Calculated properties

Calculations on a C atom (in a molecule with no bond to the surface; bonded to 3 C and Pt) of intact adsorbed Pt(MeCp)Me3 on α-Al$_{2}$O$_{3}$ (0001) (hydroxylated, bridging OH: 15.3 nm⁻²) (surface concentration Γ = 0.73 nm⁻²) with PBEsol ΔSCF on r²SCAN+rVV10 geometries (remark: its lab check passed, but had no case like this) yield an E$_{B}$(C 1s) (adsorbate-free surface E$_{vac}$ = 0, calibrated to one experimental line) of 289.81 eV.
Calculations on the gas-phase reaction MoH2Cp2 + Si(OOH)(OSiH3)3 → MoH(OOSi(OSiH3)3)Cp2 + H2 (second reactant: a molecular model of a hydroperoxide; surface modeled: silica) with r²SCAN-D4//ωB97X-D3(BJ) (remark: not checked against measurements) yield a molar reaction enthalpy Δ$_{r}$H at T = 298 K of -56.2 kJ mol⁻¹.
With hybrid DFT (HSE06), we obtain for a nearest-neighbor $\mathrm{Ti_{Si}}$–$\mathrm{Be_{Si}}$ pair in 4H-silicon carbide (4H polytype, charge 0, spin 1, on the hexagonal site of Si and the quasi-cubic site of Si, about Cs symmetry, nucleus: Ti with 4 C at 1.99 to 2.06 Å, part of the defect, 4.33 Å from the atom with the most spin) (remark: transition-metal guests' couplings missed their lab check; much of the isotropic part may be the PAW potential's error; the orbital term is left out, and may be large) an A$_{iso}$(⁴⁷Ti) of -3.61 MHz.
With PBE0-D3(BJ)/SMD//B3LYP-D4 with 12 explicit outer waters, we obtain for the displacement of H$_{2}$O from [Ga(H$_{2}$O)$_{6}$]³⁺ by C$_{6}$H$_{15}$NO$_{3}$ to form [Ga(C$_{6}$H$_{15}$NO$_{3}$)(H$_{2}$O)$_{5}$]³⁺ in aqueous solution (ligand, in any protonation state: triethanolamine) (remark: the same calculation in ωB97M-V/SMD missed its lab check; the method's mean absolute error on like measurements is 3.3 log units) a log10 of the complex formation constant at 25 °C of 6.6.
With r²SCAN+rVV10, we obtain for the reaction Si-O + HBr → Si-Br + H-O of one molecule with one Si-O bond in organosilicate glass (SiCOH) with CH3/Si = 1/3 (Si$_{30}$C$_{10}$O$_{55}$H$_{30}$ model) (in the pre-reaction complex at one 1.65 Å bond selected for its low-energy transition state, attacked Si coordinated to 3 O and 1 C, leaving O to 2 Si at 122° to that bond) (remark: the glass is a bond-switching model) a partial charge of the attacked silicon from Bader analysis of 3.15 e, a net atomic charge of the leaving O from Bader analysis of -1.62 e, a Bader effective charge of the Br atom originating from the molecule of -0.19 e and a Bader charge of the transferred hydrogen of 0.19 e.
With HSE06 on r²SCAN geometries, we obtain for an O atom (bonded to 2 In and 1 Zn; 2.80 Å from the defect) at interstitial H (charge -1; as H on metal; nearest metals Ga at 1.7 Å, Zn at 1.8 Å, Ga at 2.7 Å, Ga at 3.1 Å and In at 3.2 Å) in amorphous 2:3:1 indium-gallium-zinc oxide (remark: such values missed their lab check; a learned potential made the glass; usually not the lowest form at this charge) a C_Q(¹⁷O) of 6.81 MHz.
Calculations on the band of the symmetric C-H stretch of CH2 bonded to C and Zn (mixed with the C-H stretch of CH3 bonded to C; one mode per cell) at the reacting site after the step ZnEt2 → ZnEt* + Et* on (2×2)-O/Ru(0001), 0.25 ML in hcp hollow sites (cell covering 1.0 square nanometres) with rev-vdW-DF2 (remark: such values missed their lab check in r2SCAN+rVV10; the product may have lower forms) yield a harmonic vibrational frequency of 2938 1/cm.
With r²SCAN+rVV10 on rescaled rev-vdW-DF2 geometries, we obtain for outward hopping of O atoms at the RuAl(110) surface with Al/Ru termination (adsorbate density 10.5 O nm⁻² (8/cell), subsurface-to-surface path of the weakest-bound atom between its lowest-energy sites, initial depth up to 2.15 Å, remaining adsorbates on the surface) (remark: not checked against measurements; the slab may have a lower magnetic state; the saddle leads to a state with another adatom moved) an energy barrier for the entire pathway, neglecting zero-point vibrational energy of 0.58 eV.
Calculations on Y at the Σ5 (001) twist grain boundary in bcc Mo (one solute atom per 0.99 nm²) with DFT-PBEsol (remark: only its sign in r2SCAN was checked against measurements) yield a Rice-Wang change in work of separation per solute atom, solute at its most stable site on either fracture surface (negative if embrittling) of -2.38 eV.
With hybrid DFT (HSE06), we obtain for a nearest-neighbor $\mathrm{Zn_{Al}}$–$\mathrm{Mg_{Al}}$ pair in w-aluminum nitride (charge -1, spin 1/2, about Cs symmetry, nucleus: Al with 4 N at 1.85 to 1.91 Å, 2.97 Å from the atom with the most spin) (remark: the isotropic part lacks core polarization) a ²⁷Al isotropic hyperfine coupling constant of 3.19 MHz and a ²⁷Al dipolar hyperfine coupling b (A$_{∥}$ = a$_{iso}$ + 2b) of 0.36 MHz.
Calculations on a nearest-neighbor $\mathrm{H_{i}}$–$\mathrm{Se_{P}}$ pair in zinc-blende indium phosphide (most stable configuration of each charge state) with DFT (r2SCAN) (remark: the pair may not be bound) yield a lowest principal value of the force dipole tensor at defect charge q = +2, Fermi level at the top of the valence band (positive when it dilates the crystal) of 8.9 eV, a P$_{2}$ (principal elastic dipole components ordered P$_{1}$ ≤ P$_{2}$ ≤ P$_{3}$, positive = expansive), q = +2, E$_{F}$ = E$_{VBM}$ of 9.8 eV and a largest principal value of the elastic dipole tensor in charge state +2 with the Fermi level at the VBM (positive for lattice expansion) of 12.1 eV.
Calculations on polar orthorhombic (Pca21) HfO2 with Tm on 6.25% of the cation sites and compensating vacancies on 1.56% of the O sites (stress-free, one quasi-random Hf30Tm2O63 cell, single domain, axis 1 the long one and 3 along the polarization as counted from fluorite) with DFT (r2SCAN) (remark: not checked against measurements) yield an elastic stiffness coefficient c44 (Voigt notation) of 90 GPa, an elastic stiffness coefficient c55 (Voigt notation) of 82 GPa and an elastic stiffness coefficient c66 (Voigt notation) of 122 GPa.